{"compound": "trigonal PdGeF6", "space_group": "#163", "method": "r2SCAN", "VB1–VB2 splitting in the spin channel of the VBM [eV]": 0.00}
{"compound": "O3-sodium titanium disulfide", "space_group": "#166", "method": "HSE06", "magnitude of the largest Ti magnetic moment within atomic spheres [μB]": 0.81}
{"compound": "monoclinic InY5", "space_group": "#8", "method": "r2SCAN", "electric field gradient V_zz at In [×10²¹ V/m²]": 9.12, "In-site field-gradient asymmetry parameter": 0.13, "magnitude of C_Q(In) [MHz]": 170, "highest nuclear quadrupole resonance frequency of indium [MHz]": 28.3}
{"compound": "monoclinic MnTl2Br2Cl2", "space_group": "#12", "method": "r2SCAN+U+rVV10", "average Bader charge of Tl [e]": 0.72, "average Bader charge of Mn [e]": 1.40, "average Bader charge of Br [e]": -0.70, "average Bader charge of Cl [e]": -0.72}
{"compound": "BaCu2TiS4", "space_group": "I222", "method": "r2SCAN", "ΔE_f [eV/atom]": -1.28}
{"compound": "monoclinic InIr2Mg8", "space_group": "#8", "method": "r2SCAN", "average Bader charge of Mg [e]": 1.46, "average Bader charge of Ir [e]": -4.41, "average Bader charge of In [e]": -2.90}
{"compound": "orthorhombic Au2YSi", "space_group": "#63", "method": "r2SCAN", "average Bader charge of Y [e]": 1.81, "average Bader charge of Au [e]": -0.95, "average Bader charge of Si [e]": 0.08}
{"compound": "orthorhombic Mo2C (molybdenum hemicarbide)", "space_group": "#58", "method": "r2SCAN", "plasma frequency [eV]": 5.97, "square root of the mean-square Fermi velocity [×10⁵ m/s]": 5.47, "ρλ [×10⁻¹⁶ Ω m²]": 7.99, "lowest free-carrier plasma energy [eV]": 5.17, "largest principal plasma frequency [eV]": 6.99, "ρ_0λ along the best axis [×10⁻¹⁶ Ω m²]": 6.01}
{"compound": "orthorhombic PtPd2V2", "space_group": "#65", "method": "r2SCAN", "average Bader charge of V [e]": 1.09, "average Bader charge of Pd [e]": -0.53, "average Bader charge of Pt [e]": -1.12}
{"compound": "monoclinic C8H16N2S4", "space_group": "#14", "method": "r2SCAN+rVV10", "number of electrons in occupied 3p states per S atom": 4.1, "mean energy of the filled sulfur 3p states measured from the valence band edge [eV]": -2.02}
{"compound": "trigonal Mg2AgCs3Cl8", "space_group": "#164", "method": "r2SCAN+rVV10", "splitting of the top two valence bands [eV]": 0.00}
{"compound": "CuCdZnF6", "space_group": "P-31c", "method": "r2SCAN", "VB1–VB2 splitting in the spin channel of the VBM [eV]": 0.69}
{"compound": "monoclinic Mn5CuCl12", "space_group": "#12", "method": "r2SCAN+U+rVV10", "site-averaged Cu spin moment (incl. induced contributions) [μB]": 1}
{"compound": "hexagonal Al3CuY3Ge2", "space_group": "#189", "method": "r2SCAN", "Y-4d N(E_F) per eV per Y atom": 0.57, "Cu-3d N(E_F) per eV per Cu atom": 0.15, "Al-3p N(E_F) per eV per Al atom": 0.21, "Ge-4s N(E_F) per eV per Ge atom": 0.019, "Ge-4p N(E_F) per eV per Ge atom": 0.25}
{"compound": "monoclinic Pu3UY2N6", "space_group": "#12", "method": "r2SCAN", "hole mass along the b-axis [m0]": 7.5, "a-axis hole effective mass [m0]": 8.0}
{"compound": "tetragonal AgPt4Sr2Si3", "space_group": "#115", "method": "r2SCAN", "DOS(E_F) (with SOC) [per eV per atom]": 0.49}